First-principles data

## Au₃Sc₄Sn (space group R3̄m, rhombohedral), Zn_Sn, 1 in 4
r2SCAN results
D(E) averaged from about 0.4 eV below to about 0.4 eV above EF: 0.711 states/eV per atom

## AlCuGa₂Sr (space group I4̄m2, tetragonal)
r2SCAN results
ΔEf: -0.40 eV atom⁻¹

## Ag3Hg (space group Pm-3m), Sn substituting for Hg, 1 in 8
r2SCAN results
unit-cell parameter a: 4.193 Å
average distance from the impurity site to the 12 nearest atoms: 2.968 Å
change in average atomic volume: 0.559 %

## Al₂Ru₃Ta (space group P4/mmm, tetragonal), Zr_Ta, 1 in 4
PBEsol results
D(E) averaged from about 0.4 eV below to about 0.4 eV above EF: 0.474 states/eV per atom

## Ag₄Cu₃Pt (space group C2/m, monoclinic)
r2SCAN results
D_calc: 11.31 g/cm3
⟨dNN⟩: 2.731 Å
unit-cell parameter a: 9.379 Å
lattice constant b: 5.597 Å
cell length c: 5.544 Å
conventional unit-cell parameter β: 124.4 °

## In₂Mg₆N(111) surface (space group Fm3̄m, cubic), 15.3 Å film
r2SCAN+D3(BJ)-ATM+SOC results
surface energy: 0.77 J/m^2

## S₈V₅ (space group C2/m, monoclinic)
LDA results
remark: doubtful: the moment doesn't fit the electron count, so bands are partly filled on this k-mesh
calculated highest occupied to lowest unoccupied eigenvalue gap: 0.000 eV

## Bi₃Mg₄Rb (space group P4/mmm, tetragonal)
HSE06 results
calculated largest energy gap near the Fermi level: 1.018 eV
calculated highest occupied to lowest unoccupied eigenvalue gap: 1.018 eV

## Nb₅Ni(100) surface (space group Cmmm, orthorhombic), 9.1 Å film
vdW-DF3-opt2 results
D(E) averaged from about 0.2 eV below to about 0.2 eV above EF: 1.217 states/eV per atom

## Cr₈Rh (space group I4/mmm, tetragonal)
HSE06 results
D(E) averaged from about 0.2 eV below to about 0.2 eV above EF: 0.596 states/eV per atom

## Fe₆P₄Zr (space group P6̄m2, hexagonal), neutral P_Fe (11-fold site), 33-atom cell
PBEsol results
D(E) averaged from about 0.4 eV below to about 0.4 eV above EF: 0.597 states/eV per atom

## BInP₂(112̄0) surface (space group P3m1, trigonal), 7.2 Å film
PBEsol results
calculated VBM–CBM gap: 0.78 eV

## HfS₄Se₄Zr₃ (space group P1, triclinic), neutral V_Zr (site 3 of 3), 24-atom cell, from the pure elements
PET-OMat-S+D3(BJ) (machine-learned potential) results
formation energy E_f: 6.61 eV

## Sc4Pt2Ag (space group R-3m), (0001) surface, 7.4 Å film
PBEsol results
surface energy: 1.09 J/m^2

## β-CuI (space group P3̄m1, trigonal), 2D form, 3 layers
SCAN results
hole effective mass (harmonic mean over directions): 0.586 m_e

## Sn2InSbSe5 (space group Cmc21), sheet, 1 layer
HSE06 results
conduction band minimum below the vacuum level: 3.68 eV